DFT results

## Tl3SbTe3 (R3m)
r2SCAN+rVV10 results
formation energy from the elements: -0.25 eV/atom

## ZnGaSe2 (P3m1, trigonal)
r2SCAN+D4 results
formation energy from the elements: -0.67 eV/atom

## Lu2UO6 (Immm, orthorhombic)
r²SCAN results
formation energy from the elements: -3.69 eV/atom

## Tc3As7 (Im-3m, cubic)
r²SCAN results
formation energy from the elements: -0.23 eV/atom

## Pb3P4O13 (P-1, triclinic)
r²SCAN results
formation energy from the elements: -2.16 eV/atom

## PdO2 (P63mc)
r2SCAN+rVV10 results
formation energy from the elements: -0.47 eV/atom

## MgTcB4 (Pmmm, orthorhombic)
r²SCAN results
formation energy from the elements: -0.26 eV/atom

## RbGdCl4 (P2/c, monoclinic)
r2SCAN+rVV10 results
formation energy from the elements: -2.55 eV/atom

## CaCuBO3 (P21/m)
r2SCAN+rVV10 results
formation energy from the elements: -2.45 eV/atom

## Sn3Ir2Te3 (R-3, rhombohedral)
r2SCAN+rVV10 results
formation energy from the elements: -0.41 eV/atom

## PdPt2S6 (P21/c)
HSE06 results
formation energy from the elements: -0.43 eV/atom

## HfH (R-3m, rhombohedral)
PBEsol results
formation energy from the elements: -0.39 eV/atom